ruthenium monoaluminide (space group Pm-3m), vacancy-mediated Fe diffusion, on the Ru sublattice, in a pair with one Ru vacancy
functional: RPBE on r2SCAN geometries
remark: the same calculation in r2SCAN missed its lab check; an upper bound
extrinsic diffusion activation energy (fixed vacancy concentration): 2.10 eV

scandium trialuminide (space group Pm-3m), vacancy-mediated Na diffusion, on the Al sublattice, in a pair with one Al vacancy
functional: optB86b-vdW on r2SCAN geometries
remark: the same calculation in r2SCAN missed its lab check
extrinsic diffusion activation energy (fixed vacancy concentration): 0.95 eV